DFT results

- Cs₄PbSi₃ (cesium lead silicide) [P-43n]: DD-RSH-CAM with r²SCAN's spin-orbit coupling calculated band gap 2.18 eV
- Pb₄MgSeS₄ [P3m1]: r²SCAN+rVV10 lowest optical vibration at Γ 25 cm⁻¹, highest vibration at Γ, with the longitudinal shift 420 cm⁻¹, mean frequency of the polar vibrations 80 cm⁻¹
- (SF₃)(BF₄) [P2₁3]: HSE06 calculated least direct gap 8.09 eV
- KPt2Zn2 [I4/mmm]: r²SCAN volume 19.8 Å³ per atom
- ordered CdTe₀.₇₅Se₀.₂₅ [P-43m]: r²SCAN+rVV10, Reuss's bound at 300 K Reuss bulk modulus at 300 K by r2SCAN with dispersion forces 44.4 GPa
- SrThAsP [I4₁md], temperature: 300, grain: 50: Boltzmann equation in PET-MAD, on a structure that the potential relaxed and DFT didn't mean lattice thermal conductivity in grains of 50 nm at 300 K by the Boltzmann equation in a learned potential 3.11 W/(m K)
- K₆MgCl₈ (potassium magnesium chloride) [I4/mmm]: r²SCAN electronic permittivity by r2SCAN 2.29
- MnHg2In4Pb2 [P2/m], wavelength: 633, thickness: 10: r²SCAN least plasma energy over polarisations 3.87 eV, ratio of the second-greatest to the greatest of the three principal plasma energies 0.83, reflectance at 633 nm 75 %, plasmonic quality −ε1/ε2 at 633 nm 0.93, lightness L* 88, redness a* 1